harmonic transition-state theory on rev-vdW-DF2 predicts that the reaction Nb(Cp)* → Nb(cyclo[CCHCHCHCH])* + H* on Si-terminated NbSi2(10-12) precovered with 15.6 Si per nm² (in-plane cell area 1.53 nm²) (remark: this method missed its lab check on clean surfaces' barriers; the surface itself rearranges; the layer rearranges into a lower form than its reference; an adsorbed state may be short-lived; the layer has a lower arrangement that the search missed; the saddle has no imaginary mode on a rigid slab; counts from the reactant's rearranged layer; the layer is metastable; the barrier may be too low, as DFT didn't follow the whole path; the saddle is mainly another motion than the bond's breaking; may be too fast, as any rise to the separated fragments isn't counted) has a decadic logarithm of the forward rate coefficient in s⁻¹ at 200 °C of -3.5, a decadic logarithm of the forward rate coefficient in s⁻¹ at 300 °C of -0.8 and a decadic logarithm of the forward rate coefficient in s⁻¹ at 400 °C of 1.2. harmonic transition-state theory on RPBE//rev-vdW-DF2 predicts that the reaction Al(N(CH3)2)2(EtCp)* → Al(N(CH3)2)2* + (EtCp)* on Al/Co-terminated CoAl(110) (remark: an adsorbate's ring lies on the surface, and has nearly left its metal) has a decadic logarithm of the forward rate coefficient in s⁻¹ at 200 °C of 12.8, a decadic logarithm of the forward rate coefficient in s⁻¹ at 300 °C of 13.0 and a decadic logarithm of the forward rate coefficient in s⁻¹ at 400 °C of 13.1. harmonic transition-state theory on RPBE//rev-vdW-DF2 gives ring opening of adsorbed cyclo[C(O)CCHCHCHCCHCH] to CHCHCCHCHCHCCO* on Rh(100) a decadic logarithm of the forward rate coefficient in s⁻¹ at 200 °C of 6.6, a decadic logarithm of the forward rate coefficient in s⁻¹ at 300 °C of 7.8, a decadic logarithm of the forward rate coefficient in s⁻¹ at 400 °C of 8.7 and a log10(k_rev/s⁻¹) at 300 °C of -4.3. harmonic transition-state theory on RPBE//rev-vdW-DF2 predicts that the dissociation of adsorbed HCO into adsorbed CO and H on the Hf/N-terminated HfN(100) surface (remark: no saddle was found on the path) has a decadic logarithm of the forward rate coefficient in s⁻¹ at 200 °C of 8.1, a decadic logarithm of the forward rate coefficient in s⁻¹ at 300 °C of 9.3, a decadic logarithm of the forward rate coefficient in s⁻¹ at 400 °C of 10.1 and a log10 of the reverse rate constant in s⁻¹ at 300 °C, per site at unit coverages of 7.7.